Within r2SCAN+rVV10, ScRu2CoGa4 (space group #166) is found to have a density of states within about 0.2 eV of the Fermi level of 0.318 states/eV per atom.
Mg2LaAu4Zn (11-20) (space group #166) (9.0 Å thin film) was studied in r²SCAN, where its calculated band gap equals 0.00 eV.
Within HSE06, CuAgIn2Sb2S8 (space group #44) is found to have a volume of 22.2 Å³ per atom.
A neutral Pd vacancy (site 4 of 5) in ZrPd14Bi (space group P4/mmm) (32-atom cell, from the pure elements) was studied in r2SCAN+D3(BJ)+SOC (remark: doubtful: it includes the strain energy of another functional's geometry), where its formation energy equals 1.10 eV.
B substituting for N (next to 3 Mo and 3 Ru) in TiMo2RuN4 (space group P-3m1) (1 in 16) was studied in optB86b-vdW, where its density of states within about 0.4 eV of the Fermi level equals 0.582 states/eV per atom.
Within PBEsol, Vac_Na^0 in KNa2Au3P2 (space group #166) (pure-element reservoirs, 32-atom supercell) (remark: doubtful) is found to have a formation energy of 1.38 eV.
Within HSE06, an atomically thin sheet of Ca2MnBr6 is found to have a calculated widest gap near the Fermi level of 4.797 eV, a calculated gap between filled and empty levels of 4.797 eV and a largest spin moment on one atom of 4.584 μB.
Within r²SCAN, the (110) surface of VAgAl2 (space group P4/mmm) (9.7 Å film) is found to have a work function of 4.43 eV.